The reaction C3H9Si* + H2O → C3H10OSi + H* at a full inhibitor layer of (dimethylamino)trimethylsilane (bound by SiMe3(NMe2) + H* → SiC3H9* + C2H7N; 3.0 per nm²) on hydroxylated ZrO2(-111) in the monoclinic phase, with 4.5 bridging OH/nm² (in-plane cell area 1.33 nm²) was studied in optB88-vdW//r²SCAN+rVV10 (remark: r2SCAN+rVV10 missed its lab check on layers' densities and losses; a lower path may exist), where its Ea from the adsorbed state equals 1.16 eV and its ΔE‡ relative to the separated reactants equals 0.40 eV. Within optB88-vdW//r²SCAN+rVV10, the reaction GeH4 → GeH3* + H* (opening one of the surface's Si-Si bonds) on Si(100)-(2×1), with one H on each dimer atom (1.18 nm² cell) (remark: r2SCAN+rVV10 missed its lab check on barriers) is found to have an Ea from the adsorbed state of 2.23 eV and a ΔE‡ relative to the separated reactants of 1.96 eV. Within r²SCAN+rVV10, the reaction Ru(EtCp)2 → Ru(EtCp)* + EtCp* (Ru(EtCp)2 = bis(ethylcyclopentadienyl)ruthenium) on ruthenium (0001) surface with an ordered (2×2) oxygen adlayer in hcp hollows at 1/4 monolayer coverage (in-plane cell area 1.01 nm²) (remark: this method missed its lab check on barriers; a structure isn't fully relaxed; crowded by its periodic images; the saddle may be that of another motion) is found to have an Ea from the adsorbed state of 1.81 eV. Within optB88-vdW//r²SCAN+rVV10, the reaction O-H* + PCl3 → O-PCl2* + HCl on dried amorphous SiO2, with strained, exposed Si and 1.4 free OH per nm² (1.45 nm² cell) (remark: r2SCAN+rVV10 missed its lab check on barriers; one patch of a glass that a learned potential made; the slab has a lower form) is found to have an Ea from the adsorbed state of 1.28 eV and a ΔE‡ relative to the separated reactants of 0.52 eV. Within HSE06-D3(BJ)//r²SCAN+rVV10, the etch step (*Ge)3GeH + H2(g) → (*Ge)2GeH2 + *GeH (H2 breaking the Ge-Ge back bond) on Ge(111), with one H on each top Ge atom (1.25 nm² cell) (remark: r2SCAN+rVV10 missed its lab check on barriers) is found to have an energy barrier from the adsorbed reactants to the transition state of 2.79 eV, a saddle-point energy relative to the separated-reactant asymptote of 2.74 eV and a reverse activation barrier of 1.70 eV. Within rev-vdW-DF2//r²SCAN+rVV10, the reaction C5H7O2* + H2 → Hacac + H* at a full inhibitor layer of acetylacetone (enol) (bound by Hacac → C5H7O2* + ½ H2; 3.3 per nm²) on bare Mo(110) surface (in-plane cell area 1.54 nm²) (remark: r2SCAN+rVV10 missed its lab check on layers' densities and losses) is found to have an Ea from the adsorbed state of 0.78 eV, a ΔE‡ relative to the separated reactants of 0.72 eV, a ΔEr for forming the adsorbed products from the non-interacting reactants of 0.43 eV, a reaction energy from the separated reactants to the separated products of 1.06 eV and an energy of desorption of the volatile product of 0.63 eV. The reaction Hf(NMe2)4 → C8H23HfN4* + H* (by C-H scission, on the surface's metal atoms; Hf(NMe2)4 = tetrakis(dimethylamido)hafnium) at a full inhibitor layer of pyridine (bound by pyridine → C5H4N* + ½ H2; 4.5 per nm²), less one molecule per cell, on bare TiN(100) surface (in-plane cell area 1.78 nm²) was studied in r²SCAN+rVV10 (remark: not checked against measurements; a higher saddle may lie on the way; its electronic state is in doubt), where its Ea from the adsorbed state equals 2.37 eV. The reaction C4H10O3P* + H* → BuPO3H2 at a full inhibitor layer of butylphosphonic acid (bound by BuPO3H2 + OH* → PC4H10O3* + H2O; 3.3 per nm²) on amorphous HfO2 with 6.7 OH per nm² (1.19 nm² cell) was studied in r²SCAN+rVV10 (remark: this method missed its lab check on layers' densities and losses; an unconfirmed saddle; one patch of a glass that a learned potential made; other bonds change too), where its energy barrier equals 0.83 eV.